Simulation summary

At the GGA-PBEsol level, (Ca, Hf)-codoped w-AlN with Ca on 8.33% and Hf on 8.33% of cation sites ((0001) film at +1% biaxial strain, one quasi-random Al40Ca4Hf4N48 cell) (remark: not checked against measurements) shows an open-circuit longitudinal sound velocity along the c axis of 8.41 km/s.